First-principles data

Calculations on the (11-20) surface of LaGa2Ge2 (P-3m1) (4.4 Å film) with HSE06 hybrid DFT (remark: doubtful) yield a DOS within ~0.2 eV of EF of 0.281 states/eV per atom. Calculations on a (001) film of HfNb6Mo2 (about 9 Å thick (on the ordered crystal's own axes), with V for the outermost Nb) with r2SCAN meta-GGA yield a DOS within ~0.2 eV of EF of 1.099 states/eV per atom. With GAM, we obtain for a La₆PAs₅(0 1 0) slab (C2/m, #12) (6.5 Å thin film) a DOS within ~0.2 eV of EF of 0.840 states/eV per atom. With rVV10, we obtain for a sheet of ErHCl (R3̄m, #166) (layer count 1) a DOS within ~0.2 eV of EF of 2.434 states/eV per atom, a DOS spin polarization near EF of -93.79 % and a highest spin magnetic moment among all atomic sites of 2.539 Bohr magnetons. With r2SCAN meta-GGA, we obtain for a disilicon carbide(1 1 0) slab (I4₁/amd, #141) (8.0 Å thin film) a DOS within ~0.2 eV of EF of 0.158 states/eV per atom. With HSE06 hybrid DFT, we obtain for a HfZrSbAs(112̄0) slab (P6̄m2, #187) (7.7 Å thin film) a DOS within ~0.2 eV of EF of 0.544 states/eV per atom. Calculations on Ti2NbAl3 (P-3m1) with BEEF-vdW yield a DOS within ~0.2 eV of EF of 0.649 states/eV per atom. Calculations on a SrCa₂Ir(0 0 1) slab (Cmcm, #63) (9.2 Å thin film) with mBEEF yield a DOS within ~0.2 eV of EF of 0.461 states/eV per atom. Calculations on a Cu₄ZnAl(0 1 0) slab (C2/m, #12) (7.0 Å thin film) with r2SCAN+D3(BJ) (remark: doubtful) yield a DOS within ~0.2 eV of EF of 0.364 states/eV per atom. With r2SCAN+D3(BJ)-ATM+SOC, we obtain for a Ta₄NbMo₅(1 1 0) slab (P4/mmm, #123) (9.0 Å thin film) (remark: doubtful) a DOS within ~0.2 eV of EF of 0.731 states/eV per atom. With DFT (PBEsol), we obtain for SrGa₂Si₂ (P3̄m1, #164) a DOS within ~0.2 eV of EF of 0.196 states/eV per atom. With HSE06 hybrid DFT, we obtain for a Zr₃C₂(112̄0) slab (R3̄m, #166) (6.6 Å thin film) a DOS within ~0.2 eV of EF of 0.594 states/eV per atom.